| Compound | Case | Theory | Remark | Result |
|---|---|---|---|---|
| dried a-SiO$_{2}$ with strained, exposed Si sites and 1.4 free OH/nm² | reaction SiH4 → SiH3* + H*, simulation cell cross-section 1.45 nm² | r2SCAN+rVV10 | this method missed its lab check on barriers; one patch of a glass that a learned potential made; the slab has a lower form | activation energy E$_{a}$ referenced to the adsorbed state 0.35 eV; ΔE‡ relative to the separated reactants 0.04 eV |
| low-density amorphous InGaZnO$_{4}$ (5.53 g/cm³) | O atom (bonded to 1 Ga and 2 Zn; 1.96 Å from the defect) at interstitial H (charge +1; as a hydroxyl; nearest metals Zn at 2.5 Å, Ga at 2.5 Å, Zn at 2.5 Å, Ga at 2.7 Å and Zn at 3.0 Å) | DFT-r2SCAN | such values missed their lab check; a learned potential made the glass | NQCC C_Q for ¹⁷O -3.45 MHz; EFG asymmetry parameter η 0.84 |